First-principles data

## β-Si$_3$N$_4$(0001) with 6.0 × 10¹⁴ NH$_2$/cm² and 6.0 × 10¹⁴ NH/cm², etch step (*N)2(*NH)Si(OH) + H2O(g) → (*N)2Si(OH)2···*NH2 (H2O adding across the Si-N back bond (to *NH), with a neighbouring group of the surface as the proton's relay), 1.50 nm² cell
r2SCAN+rVV10 results
remark: charges from the smooth valence density
Bader charge of the reacting Si atom at the transition state: 3.14 e
Bader charge of the reacting O atom at the transition state: -1.48 e

## reaction Cu(hfac)2* → Cu(CF3C(O)CC(CF3)O)(hfac)* + H* on Al-terminated θ-CuAl2(001) precovered with 3.8 C2H5 per nm², 1.83 nm² cell, hfac: hexafluoroacetylacetonate
r2SCAN+rVV10//rev-vdW-DF2 results
remark: the same calculation in rev-vdW-DF2 missed its lab check on clean surfaces' barriers; the barrier may be too high, as the path starts above the reactants' lowest state; the layer rearranges into a higher form than its reference, and a lower one may exist; it binds differently on the clean surface
energy of the transition state less that on the clean surface, both relative to the gas: 0.99 eV

## short-circuited metal-ferroelectric-metal capacitor of P4mm BaTiO$_3$(001) with LaO-terminated LaNiO$_3$(001) as the metal, 17 cation planes thick, ending in TiO2, cubic perovskite LaNiO3 strained to fit the film, abrupt single-domain model
r2SCAN+rVV10 results
remark: not checked against measurements; carriers spilled into the film in r2SCAN+rVV10, so barriers and fields reflect a pinned band edge, not the interface
out-of-plane electric field in the film (negative if it opposes the polarization): -2.2 MV/cm

## reaction CH3NH* → CH3N* + H* on Si-terminated ZrSi2(021) (axes c < a < b)
harmonic transition-state theory on r2SCAN+rVV10//rev-vdW-DF2 results
remark: the same calculation in rev-vdW-DF2 missed its lab check on barriers
log10 of the forward rate constant in s⁻¹ (200 °C): 0.0
log10 of the forward rate constant in s⁻¹ (300 °C): 2.3
log10 of the forward rate constant in s⁻¹ (400 °C): 3.9
log10 of the backward rate constant in s⁻¹ (300 °C, per site at unit coverages): 0.6

## clean CoSi$_2$(111) surface with Si–Co–Si trilayer termination, S atom (bonded to H and C, and to Co of the surface) of intact adsorbed MeSH, coverage 0.91 per nm²
RPBE ΔSCF on r2SCAN+rVV10 geometries results
remark: its lab check passed, but had no case like this
core-level S 2p3/2 binding energy (from the Fermi level, calibrated to one measured line): 163.68 eV

## surface reaction N$_2$H$_4$(ad) → NH$_2$NH(ad) + H(ad) on ethylbenzene-modified Ru(0001) (1.3 molecules nm⁻²), 1.59 nm² cell, PhEt: ethylbenzene
RPBE//rev-vdW-DF2 results
remark: not checked against measurements
reaction energy (each species adsorbed separately): -0.66 eV

## reaction Ti(cyclo[CCHCHCHCH])(N(CH3)2)3* → Ti(N(CH3)2)3* + cyclo[CCHCHCHCH]* on Si-terminated C49-TiSi2(021) (axes a < c < b)
optB88-vdW//rev-vdW-DF2 results
remark: this method puts whole depositions too far uphill
reaction energy (each species adsorbed separately): -0.19 eV

## organosilicate glass (SiCOH) with two methyl groups to three Si (modelled as Si27C18O45H54), reaction Si-O + NH3 → Si-NH2 + H-O of one molecule with one Si-O bond, at one 1.61 Å bond picked as typical, with the attacked Si bonded to 4 O, and the leaving O to 2 Si at an angle of 139° to the bond
PBE0-D3(BJ) on r2SCAN+rVV10 geometries results
remark: the same calculation in r2SCAN+rVV10 missed its lab check on reaction energies; the glass is a bond-switching model
reaction energy (from the free gas and the empty glass, negative if favourable): 0.71 eV

## a-HfO$_2$ with a surface OH coverage of 6.7 per nm², full inhibitor layer of trimethylamine (bound by NMe3 → NMe3*), 1.19 nm² cell, 1.7 molecules per nm²
rev-vdW-DF2//r2SCAN+rVV10 results
remark: r2SCAN+rVV10 missed its lab check on layers' densities and losses; one more molecule would fit; one patch of a glass that a learned potential made; this layer may not form
mean reaction energy per molecule: -0.78 eV
reaction energy of putting back the most weakly held molecule: -0.56 eV

## elemental silver (Ag) (Fm$\bar{3}$m), Au$_{\mathrm{Ag}}$ center
DFT-PBEsol results
remark: this method missed its lab check
isotropic principal value of the elastic dipole (positive if it expands the crystal): 0.2 eV

## amorphous InGaZnO$_4$ with a low mass density of 4.75 g cm⁻³, In atom (neighbours O at 2.13, 2.14, 2.17 and 2.33 Å; H at 1.74 Å; nearest metal Zn at 2.87 Å; 1.74 Å from the defect) at interstitial H (charge -1; as H on metal; nearest metals In at 1.7 Å, In at 3.0 Å, Ga at 3.2 Å, In at 3.3 Å and Zn at 3.6 Å)
DFT-r2SCAN results
remark: such values missed their lab check, which had only other elements; a learned potential made the glass; usually not the lowest form at this charge
quadrupole coupling C_Q of ¹¹⁵In: -353 MHz
field-gradient asymmetry η: 0.46

## rutile TiO2 (P42/mnm), vacancy of O, charge 0, spin 1, about C1 symmetry, nucleus: Ti with 6 O at 1.98 to 2.05 Å, 5.45 Å from the atom with the most spin
DFT-HSE06 results
remark: hardly checked against measurements for such a metal; much of the isotropic part may be the PAW potential's error; the orbital term is left out, and may be large
isotropic ⁴⁷Ti hyperfine coupling a: 14.6 MHz

## aqueous conversion of [BiF(H2O)7]²⁺ (dodecahedral, singlet) to [BiF(H2O)6]²⁺ (pentagonal bipyramidal, singlet), balanced by liquid water
LC-ωPBE-D3(BJ)/SMD//B3LYP-D4 with no outer waters results
remark: not checked against measurements
standard Gibbs energy change at 25 °C: 4.8 kJ/mol

## Hf$_{0.5}$Zr$_{0.5}$O$_2$:La (6.25 cat%) in the monoclinic P21/c phase with compensating V_O on 1.56% of sites, clamped to the polar phase's (111) plane at +2% biaxial strain, in its own lowest orientation, one quasi-random Hf15Zr15La2O63 cell
DFT (LDA) results
remark: not checked against measurements
shortest edge of the pseudocubic cell: 4.943 Å
middle edge of the pseudocubic cell: 5.092 Å
longest edge of the pseudocubic cell: 5.301 Å

## non-crystalline In–Ga–Zn oxide with [In]:[Ga]:[Zn] = 2:3:1, O atom (bonded to 2 Ga and 1 Zn; 3.07 Å from the defect) (the lower in coupling of 2 such) at an O vacancy holding one H (charge +1; as H on metal; the missing O was bonded to 1 In and 2 Ga; nearest metals Ga at 1.8 Å, In at 2.2 Å, Ga at 2.9 Å, Ga at 3.4 Å and Ga at 3.6 Å)
LAK on r2SCAN geometries results
remark: such values missed their lab check; a learned potential made the glass; includes a lasting rearrangement of the glass; the sign means little, as η is near 1
quadrupole coupling C_Q of ¹⁷O: 4.57 MHz

## second transition state in the aqueous cleavage of the Ga-O bond of Ga(OH)2(H2O)-OSn(OH)3 (a cluster model of an oxide of In, Ga, Zn or Sn, such as IGZO or ITO) by oxalic acid, 3 further explicit waters, etchant at 1 mol/L, a path on which the metal first binds the new group; at this point: Ga-O forms
B3LYP-D4/C-PCM results
Ga-O distance (bond to the leaving group): 1.931 Å
magnitude of the imaginary frequency: 71 cm-1
Ga-O distance (forming bond): 2.834 Å
angle between the forming bond and the bond to the leaving group: 76 degrees

## bixbyite indium(III) oxide, Re$_{\mathrm{In}}$ center, in its lowest form at each charge
DFT-r2SCAN results
remark: not checked against measurements
relaxation volume (charge +1, Fermi level at the valence band top): -3.7 Å³
relaxation volume (charge +1, Fermi level at the conduction band bottom): 1.7 Å³

## freestanding Hf$_{0.5}$Zr$_{0.5}$O$_2$ membrane with (100) faces and 6 cation layers, derived from the antipolar orthorhombic Pbca polymorph, indexed on a 10.0 × 5.2 × 5.1 Å cell, Hf and Zr in alternate planes, at +3% biaxial strain, bare
PBEsol on r2SCAN+rVV10 geometries results
remark: not checked against measurements
surface energy (mean of both faces, relative to the equally strained crystal): 1.6 J/m2
energy relative to the bulk monoclinic (P21/c) phase without strain: 598.2 meV per cation
energy of the equally strained crystal that it was cut from relative to the bulk monoclinic (P21/c) phase without strain: 120.0 meV per cation
magnitude of the difference between its faces' vacuum levels: 0.00 eV

## B-tantala, Pd$_{\mathrm{i}}$ center, in the growth that favours it most, with chemical potentials relative to the elements of 0 eV for Pd
r2SCAN with HSE06 band edges results
remark: a lower state may be missing; an unsure finite-size correction; not checked against measurements
formation energy with Fermi level at valence band top (charge +4): -6.78 eV

## H interstitial in amorphous In-Ga-Zn-O (In:Ga:Zn = 1:2:1), 171-atom sample no. 2
DFT-r2SCAN results
remark: a learned potential made the glass; not checked against measurements; the RPA puts such levels lower in energy
transition level below conduction band (+1/-1, between each charge's most stable site, counting only the hydride at -1): -1.00 eV
transition level below conduction band (+1/-1, between each charge's most stable site): -0.69 eV

## HfSiO4 (I41/amd), P on Si's site, charge -1, Cs symmetry, atom: the defect's P, with 3 O and 1 Si as neighbours
PBEsol at r2SCAN's lattice results
single-atom (Einstein) wavenumber (stiffest axis, with all other atoms held): 707 cm-1

## pentamolybdenum trisilicide (Mo$_5$Si$_3$) (I4/mcm), Mo$_{\mathrm{Si}}$ center, the 4a Si site
r2SCAN + dilute-defect thermodynamics results
remark: not checked against measurements
effective formation energy at low temperature (stoichiometric crystal): 2.16 eV

## hydroxyl-terminated α-Al$_2$O$_3$(0001) (15.3 μ-OH/nm²), band of the antisymmetric Hf-O stretch of O bonded to two Al and Hf (mixed with the skeletal bend at Al bonded to six O; one mode per cell) at the reacting site after the step O-H* + O-HfCl3* → (O)2HfCl2* + HCl (earlier: HfCl4 binds at O-H and loses Cl as HCl), 1.4 nm² cell
r2SCAN+rVV10 results
remark: not checked against measurements; the product may have lower forms; less sure, as it couples to atoms that were held
infrared intensity (per cell, field normal to the surface): 26 km/mol

## the gas-phase dissociative ionization e⁻ + BMe(NMe2) → BMe⁺ + NMe2 + 2 e⁻
B2GP-PLYP-D3(BJ)//ωB97X-D3(BJ) results
remark: not checked against measurements
thermochemical threshold energy at 0 K: 12.83 eV